DFT results

Q: What does r2SCAN+rVV10 give for an unsupported 8-cation-layer (101) slab cleaved from ferroelectric o-HfO₂ (Pca21) (polar axis c, with 1 × (F⁻ added on the positive face and O replaced by F on the negative face) per 36 Å² cell) (remark: not checked against measurements; the k-mesh can miss a band edge)?
A: The Eea relative to the bulk conduction-band edge (positively polarised face) is 2.17 eV and the electron affinity of the P− face measured from the bulk EC is 2.77 eV.

Q: What does r2SCAN+rVV10 give for a free-standing (100) film of 8 cation layers cut from antipolar orthorhombic (Pbca) ZrO2 (indexed on a 10.1 × 5.3 × 5.1 Å cell, bare) (remark: not checked against measurements; the k-mesh can miss a band edge)?
A: The depth of the bulk conduction band minimum below the mean vacuum level of the two faces is 3.39 eV.

Q: What does one-shot HSE06 on r2SCAN+rVV10 orbitals and geometries give for an unsupported 8-cation-layer (101) slab cleaved from ferroelectric o-Hf₀.₅Zr₀.₅O₂ (Pca21) (polar axis c, Hf and Zr in alternate planes, with 4 H2O taken up on each face and 1 × (H⁺ taken off on the positive face and H⁺ added on the negative face) per 37 Å² cell) (remark: not checked against measurements; the lowest empty level may be a vacuum state; some molecules are loosely bound and turn easily; sensitive to the arrangement of H; the k-mesh can miss a band edge)?
A: The χ (P⁺ surface) is 1.86 eV, the EA of the negatively polarized surface is 0.52 eV and the computed Eg (counting any surface states) is 4.94 eV.

Task: estimate the one-shot HSE06 on r2SCAN+rVV10 orbitals and geometries result for a free-standing α-Al₂O₃(11-20) thin film (corundum, R-3c, 2 cation layers) (indexed on a 4.8 × 4.8 × 13.0 Å cell, bare) (remark: not checked against measurements; it may have no barrier to the lower form; only metastable; the k-mesh can miss a band edge).
Answer: depth of the bulk conduction band minimum below the mean vacuum level of the two faces 1.10 eV

Task: estimate the HSE06 on r2SCAN+rVV10 geometries result for a free-standing (001)-oriented anatase TiO₂ film (I41/amd, 6 cation layers thick) (bare) (remark: not checked against measurements; the k-mesh can miss a band edge).
Answer: depth of the bulk conduction band minimum below the mean vacuum level of the two faces 4.25 eV